Computed values

Compound	Space group	Case	Theory	Photon energy of the first bright exciton (counted from HSE06's gap) [eV]
Rb2KLuBr6	P21/c	gap: HSE06	the Bethe-Salpeter equation (on r2SCAN's bands, from HSE06's gap)	4.28
lithium calcium silicate	I4̄2m, #121	gap: HSE06	the Bethe-Salpeter equation (on r2SCAN's bands, from HSE06's gap)	6.74
CdMoTeO6	P-421m	gap: HSE06	the Bethe-Salpeter equation (on r2SCAN's bands, from HSE06's gap)	3.59
La₂ICl₂	C2/m, #12	gap: HSE06	the Bethe-Salpeter equation (on r2SCAN's bands, from HSE06's gap)	0.68
Cs4RbBr5	R-3m	gap: HSE06	the Bethe-Salpeter equation (on r2SCAN's bands, from HSE06's gap)	5.08
ThTl₂F₆	P6̄2m, #189	gap: HSE06	the Bethe-Salpeter equation (on r2SCAN's bands, from HSE06's gap)	4.02
Cs2TiBr6	Fm-3m	gap: HSE06	the Bethe-Salpeter equation (on r2SCAN's bands, from HSE06's gap)	1.75
vacancy-ordered double perovskite cesium hexabromotellurate	-	gap: HSE06	the Bethe-Salpeter equation (on r2SCAN's bands, from HSE06's gap)	2.35
Li₄₇N₁₁Te₇	Cm, #8	gap: HSE06	the Bethe-Salpeter equation (on r2SCAN's bands, from HSE06's gap)	3.01